{"compound": "an O vacancy with added NH near the interface of SiO2 on the polar faces of GaN", "system": "0.7 Å into the amorphous SiO2 from interface 1, the Ga face, (0001), of GaN against SiO2", "method": "HSE06", "remark": "one site in one model", "net spin moment (charge state 0) [μB]": 0.00}
{"compound": "O vacancy near the interface of HfO2/SiO2 on the Si(110) substrate", "system": "0.1 Å into the amorphous HfO2 from interface 2, the first interface of SiO2 with HfO2, total charge +1, reaction: H in the O vacancy → the vacancy + H on a nearby anion", "method": "r²SCAN + harmonic transition-state theory", "remark": "one path at one site in one model; an end point may not be fully relaxed; only H's modes are counted; no tunnelling; not checked against measurements", "kinetic isotope effect on the forward rate, hydrogen over deuterium (at 125 °C)": 2.1, "kinetic isotope effect on the forward rate, hydrogen over deuterium (at 400 °C)": 1.7}
{"compound": "Si (elemental silicon)", "space_group": "Fd-3m, cubic", "system": "ordered alloy with Ge substituting for 1 of 2 Si atoms, SiGe (F-43m), uncharged cell", "method": "r2SCAN", "remark": "good to about 1 Å³", "volume change per Ge atom (from the pure host) [Å³]": 2.4}
{"compound": "B1 lead monosulfide", "system": "lanthanum on the lead site, atoms exchanged with reservoirs of the pure elements", "method": "HSE06", "remark": "a hybrid suits this metal reservoir poorly; not checked against measurements", "formation energy with Fermi level in mid gap [eV]": -4.52, "most stable charge with Fermi level in mid gap [e]": 1, "formation energy with Fermi level at valence band top (charge +1) [eV]": -4.92}
{"compound": "N on Si's site with added H near the interface of Si3N4 on Si(001)", "system": "9.0 Å into the Si from interface 2", "method": "HISS", "remark": "one site in one model; one charge is only metastable; the passivant doesn't stay bonded at the defect; the same calculation in HSE06 missed its lab check", "transition level above valence band of Si (+1/0) [eV]": -0.18}
{"compound": "hydrogenated amorphous silicon-carbon alloy (a-SiC:H) with 42 at.% H (model composition Si40C44H60)", "system": "reaction Si-C + HBr → Si-Br + H-C of one molecule with one Si-C bond, scissile Si–C bond of 1.88 Å, picked for low TS energy, attacked Si bound to 3 C and 1 Si, leaving C bound to 2 H and 2 Si at angles of 111°, 111° and 112° to the bond", "method": "r²SCAN+rVV10", "remark": "this method missed its lab check on reaction energies; the glass is a bond-switching model", "free energy of reaction (each gas at 1 bar, 25 °C) [eV]": -0.10, "free energy of reaction (each gas at 1 bar, 400 °C) [eV]": 0.45, "free energy of reaction (each gas at 1 bar, 900 °C) [eV]": 1.17}
{"compound": "adsorbate-free In2O3(111) in the bixbyite structure", "system": "Cl atom (bonded to 2 In of the surface) of reacted TiCl4 (split into Cl3Ti (on In and O) and Cl (on In)), surface coverage 0.56 nm⁻²", "method": "PBEsol ΔSCF on r²SCAN+rVV10 geometries", "remark": "its lab check passed, but had no case like this; other products may be lower", "core-level Cl 2p3/2 binding energy (from the vacuum level of the adsorbate-free surface, calibrated to one measured line) [eV]": 203.57}
{"compound": "bare Ta(110) surface", "system": "ordered monolayer of the carboxylic acid C7H6O2 (R-COOH → RCOO* + ½ H2, R = phenyl), coverage 5.21 molecules nm⁻², 2 per surface cell", "method": "BEEF-vdW on rev-vdW-DF2 geometries", "remark": "not checked against measurements", "work function of the uncoated surface [eV]": 5.01}
{"compound": "InGaZnO4", "space_group": "P2/m", "system": "Li on Zn's site next to Sn on Ga's site, Ga and Zn ordered in rows, charge +1, spin 1/2, about C1 symmetry, nucleus: Ga with 5 O at 1.85 to 2.12 Å, 1.97 Å from the atom with the most spin", "method": "PBEsol on HSE06 geometries", "quadrupole coupling eQVzz/h of ⁶⁹Ga [MHz]": 15.2, "net spin on the atom (in its Voronoi cell) [electrons]": -0.006}
{"compound": "Mo (molybdenum)", "space_group": "Im-3m, cubic", "system": "ordered alloy with La substituting for 1 of 16 Mo atoms, neutral Mo15La supercell, space group Pm-3m, uniaxial tension along [100], transverse stresses relaxed", "method": "PBEsol", "true tensile stress (at 1% tensile strain) [GPa]": 3.57, "true tensile stress (at 2.5% tensile strain) [GPa]": 8.57, "true tensile stress (at 5% tensile strain) [GPa]": 15.8, "true tensile stress (at 7.5% tensile strain) [GPa]": 21.1, "true tensile stress (at 8.8% tensile strain) [GPa]": 22.6, "true tensile stress (at 10% tensile strain) [GPa]": 23.4}
{"compound": "Cu2O (red copper oxide)", "space_group": "Pn-3m, cubic", "system": "sodium–zinc defect pair (Na(Cu)–Zn(Cu)), charge -1, atom: O with 3 Cu at 1.84 to 1.91 Å, 1 Zn at 2.05 Å and 1 Na at 2.48 Å, 2.1 Å from the defect", "method": "PBEsol ΔSCF on r²SCAN geometries", "remark": "such values missed their lab check; less sure, as charge may have moved towards the hole", "core-level O 1s binding-energy shift (relative to the perfect crystal) [eV]": -0.99}
{"compound": "ordered Hf0.5Zr0.5O2", "space_group": "Pc, monoclinic", "system": "aluminum–lanthanum defect pair (Al(Hf)–La(Zr)), polar orthorhombic phase, Hf and Zr in alternate (001) planes, charge -2, atom: O with 1 Al at 1.82 Å, 1 Hf at 2.04 Å and 1 La at 2.43 Å, 1.8 Å from the defect", "method": "r2SCAN", "Bader charge of O (ground state) [e]": -1.44, "change in the Bader charge of O (from the perfect crystal) [e]": -0.12}
{"compound": "N vacancy near the interface of a SiO2 layer on top of Si3N4", "system": "depth in a-SiO2 = 1.1 Å, relative to interface 1", "method": "TASK", "remark": "one site in one model; the defect moves or rebonds away from this site; its rebonding leaves an atom further out short of a bond; the same calculation in HSE06 missed its lab check", "transition level above valence band of amorphous Si3N4 (+1/0) [eV]": 1.49, "transition level above valence band of amorphous Si3N4 (0/-1) [eV]": 2.76}
{"compound": "GaN(0001) with 3.8 × 10¹⁴ HF/cm² adsorbed on an initial termination of 75% Ga–OH and 25% Ga–H2O", "system": "surface unit cell of 1.05 nm²", "method": "r²SCAN+rVV10", "remark": "a rebuilt layer, which a real surface needn't reach; from a provisional projection; the polar slab has an unscreened field; the starting surface has a lower form", "mean ICOHP of the intact back bonds to N before the modification (surface Ga bonded to 1 F of the added atoms) [eV]": -5.57, "mean ICOHP of the intact back bonds to N after the modification (surface Ga bonded to 1 F of the added atoms) [eV]": -5.43}
{"compound": "the product complex of the gas-phase protolysis Rh(CH2CHCH2)3 + CH3SH → Rh(CH2CHCH2)2(CH3S) + CH3CHCH2", "system": "singlet", "method": "ωB97X-D3(BJ)", "H-C distance (bond that the reaction forms) [Å]": 1.10, "H-C Mayer bond order (bond that the reaction forms)": 0.96}
{"compound": "amorphous In-Zn-O with In:Zn = 1:5", "system": "O atom (of a hydroxyl; neighbours Zn at 1.99 Å (which has 5 O), Zn at 2.03 Å (4 O), Zn at 2.15 Å (5 O); H at 0.967 Å; 0.97 Å from the defect) at interstitial H (charge +1; as a hydroxyl; nearest metals Zn at 2.2 Å, Zn at 2.3 Å, Zn at 2.5 Å, Zn at 2.8 Å and Zn at 2.9 Å)", "method": "LAK with a full core hole on r²SCAN geometries", "remark": "such values missed their lab check; a learned potential made the glass", "shift of the onset of the O K-edge absorption (relative to the same atom without the defect) [eV]": 0.63, "shift of the centroid of the O K-edge absorption (relative to the same atom without the defect) [eV]": 0.76}
{"compound": "Sr/h-BN free-standing monolayer with a pentagon-heptagon grain boundary, tilt angle 21.8°, homoelemental N-N bonds (one Sr atom)", "method": "HSE06+rVV10 on r²SCAN+rVV10 geometries", "remark": "not checked against measurements", "barrier to pass through the sheet from where it lands (from above) [eV]": 4.70, "barrier to pass through the sheet from where it lands (from below) [eV]": 5.41}
{"compound": "gas-phase reaction WO(CH3O)3Cl + CH3OH → WO(CH3O)4 + HCl", "method": "ωB97M-V//ωB97X-D3(BJ)", "remark": "this method missed its lab check on transition metals' reaction enthalpies", "reaction enthalpy at 298 K [kJ/mol]": 17.3, "Gibbs energy of reaction at 100 °C and 1 bar [kJ/mol]": 29.5, "Gibbs energy of reaction at 200 °C and 1 bar [kJ/mol]": 32.9, "Gibbs energy of reaction at 300 °C and 1 bar [kJ/mol]": 36.1, "Gibbs energy of reaction at 400 °C and 1 bar [kJ/mol]": 39.2}
{"compound": "a-InGaZnO (In:Ga:Zn = 3:1:1)", "system": "O atom (bonded to 2 In and 2 Ga; 2.82 Å from the defect) at interstitial H (charge +1; as a hydroxyl; nearest metals Zn at 2.2 Å, In at 2.4 Å, In at 2.6 Å, Ga at 2.6 Å and In at 2.9 Å)", "method": "HSE06 on r²SCAN geometries", "remark": "such values missed their lab check; a learned potential made the glass", "quadrupole coupling C_Q of ¹⁷O [MHz]": -1.91}
{"compound": "amorphous carbon-doped silicon oxide (SiCOH) with a methyl/Si molar ratio of unity (represented by Si22C22O33H66)", "system": "reaction Si-O + H2S → Si-SH + H-O of one molecule with one Si-O bond, post-reaction configuration for one bond chosen for a low-lying saddle point, originally 1.64 Å long, with target Si attached to 3 O and 1 C and departing O to 2 Si at 127° relative to the bond", "method": "r²SCAN+rVV10", "remark": "the glass is a bond-switching model", "Bader charge of the attacked Si [e]": 3.02, "Bader charge of the leaving O [e]": -1.48, "Bader charge of the molecule's S [e]": -0.69, "Bader charge of the transferred H [e]": 0.62}
{"compound": "zircon-type ZrSiO4", "system": "phosphorus–vacancy defect pair (P(Si)–v(Si)), ground-state configuration in each charge state", "method": "HSE06", "remark": "the supercell may bias an open shell's anisotropy; not checked against measurements", "transition level above the valence band top at a hydrostatic volume change of -1.5% (0/-3) [eV]": 2.670, "transition level above the valence band top at a hydrostatic volume change of +1.5% (0/-3) [eV]": 2.580, "transition level above the valence band top at -2% biaxial strain in the (001) plane (0/-3) [eV]": 2.660, "transition level above the valence band top at +2% biaxial strain in the (001) plane (0/-3) [eV]": 2.595, "transition level above the valence band top at -1% strain under uniaxial stress along [100] in the most favourable orientation (0/-3) [eV]": 2.651, "transition level above the valence band top at +1% strain under uniaxial stress along [100] in the most favourable orientation (0/-3) [eV]": 2.637}
{"compound": "amorphous Ga-Zn-O with Ga:Zn = 5:1", "system": "O atom (bonded to 3 Ga; 3.40 Å from the defect) at an O vacancy (charge 0; the missing O was bonded to 3 Ga; nearest metals Ga at 1.6 Å, Ga at 1.7 Å, Ga at 2.3 Å, Ga at 3.2 Å and Ga at 3.3 Å)", "method": "LAK on r²SCAN geometries", "remark": "such values missed their lab check; a learned potential made the glass; includes a lasting rearrangement of the glass", "quadrupole coupling C_Q of ¹⁷O [MHz]": 5.36}
{"compound": "amorphous Ga-Zn-O with Ga:Zn = 1:1", "system": "O atom (bonded to 2 Ga and 2 Zn at 1.86 to 2.21 Å), undefected host, quenched structure no. 5", "method": "LAK on r²SCAN geometries", "remark": "such values missed their lab check; a learned potential made the glass", "quadrupole coupling C_Q of ¹⁷O [MHz]": 2.63}
{"compound": "Pca2_1 HfO2:Sr with 3.12% Sr on the cation sublattice and 1.56% compensating plus 1.56% uncompensated V_O on the O sublattice", "system": "zero stress, single Hf31SrO62 SQS, homogeneous polarization switching via Pbcm, O ions crossing the cation planes", "method": "r²SCAN+rVV10", "remark": "not checked against measurements", "switching barrier [meV per formula unit]": 159.5, "energy of the reversed state relative to the start, with the dopants left in place [meV per formula unit]": 8.5, "spontaneous polarization (half the charge switched along c) [μC/cm²]": 65.8}
{"compound": "tetragonal SrTiO3(001) with TiO2 termination, initially bare, after exchange of 2.5 O/nm², each for 2 F", "system": "surface unit cell of 1.21 nm²", "method": "r²SCAN+rVV10", "shift of the vacuum level from the unmodified surface (against the potential deep in the slab) [eV]": 1.11}
{"compound": "hydroxylated bixbyite Y2O3(111) (3.1 bridging OH nm⁻²) after exchange of 3.1 OH nm⁻² for Br", "system": "reaction OH(surface) + HBr(g) → Br(surface) + H2O(g), surface unit cell of 1.94 nm²", "method": "r²SCAN+rVV10", "remark": "not checked against measurements", "mean reaction energy (from zero up to this coverage) [eV]": -0.77, "mean reaction energy (from 2.1 per nm² up to this coverage) [eV]": -0.26}
{"compound": "hydroxylated monoclinic ZrO2(-111) with 4.5 bridging OH/nm²", "system": "reaction O-Zr(C5H5)(NMe2)2* → O-ZrH(C5H5)(NMe2)* + MeN=CH2 (β-hydride elimination; following O-H* + ZrCp(NMe2)3 → O-Zr(C5H5)(NMe2)2* + HNMe2; the grafted Zr is bonded to two O of the surface), surface cell area 1.33 nm²", "method": "transition-state theory on rev-vdW-DF2//r²SCAN+rVV10", "remark": "not checked against measurements; a lower path may exist; the saddle may be that of another motion", "log10 of the rate constant of crossing the barrier in s⁻¹ (100 °C)": -13.5, "log10 of the rate constant of crossing the barrier in s⁻¹ (200 °C)": -7.8, "log10 of the rate constant of crossing the barrier in s⁻¹ (300 °C)": -4.0, "log10 of the rate constant of crossing the barrier in s⁻¹ (400 °C)": -1.4}
{"compound": "Cu (copper)", "space_group": "Fm-3m, cubic", "system": "Ar randomly substituted for Cu, N_defects/N_sites = 5.8/100", "method": "PBEsol", "remark": "the lattice partly rebuilt itself on relaxing; a cell changed shape, which a film might not allow", "shortest distance from Ar to the nearest Ar [Å]": 2.70, "shortest distance from Ar to the nearest Cu [Å]": 2.39, "shortest distance from Cu to the nearest Cu [Å]": 2.28}
{"compound": "gas-phase reaction SiCl(CH3)3 + HI → SiClI(CH3)2 + CH4", "method": "PBE0-D3(BJ)//ωB97X-D3(BJ)", "remark": "the same calculation in ωB97M-V missed its lab check on activation energies", "activation enthalpy at 298 K (from separated reactants, singlet path) [kJ/mol]": 128.0}
{"compound": "HfCp2Cl adsorbed on Hf/N-terminated HfN(100)", "method": "rev-vdW-DF2", "Hf-H bond length within the adsorbate [Å]": 2.09, "C-H bond length within the adsorbate [Å]": 1.17, "Hf-Cl bond length within the adsorbate [Å]": 2.54}
{"compound": "the gas-phase protolysis SiH2I2 + CH3CH2OH → SiH2IOCH2CH3 + HI", "method": "transition-state theory with Eckart tunneling on PBE0-D3(BJ)//ωB97X-D3(BJ)", "remark": "the same calculation in ωB97M-V missed its lab check on rates", "log10 of the rate constant in cm³ molecule⁻¹ s⁻¹ (100 °C, high-pressure limit)": -17.8, "log10 of the rate constant in cm³ molecule⁻¹ s⁻¹ (200 °C, high-pressure limit)": -17.2, "log10 of the rate constant in cm³ molecule⁻¹ s⁻¹ (300 °C, high-pressure limit)": -16.8, "log10 of the rate constant in cm³ molecule⁻¹ s⁻¹ (400 °C, high-pressure limit)": -16.5}
{"compound": "clean Ir(111) surface", "system": "F atom (bonded to Ta, and to Ir of the surface; one of 2 alike) of intact adsorbed TaF5, surface coverage 0.98 nm⁻²", "method": "PBEsol ΔSCF on r²SCAN+rVV10 geometries", "remark": "not checked against measurements", "core-level F 1s binding-energy shift (relative to F bonded to Ta in gaseous TaF5, a mean over 5 such atoms, after adding the adsorbate-free surface's work function) [eV]": -3.42}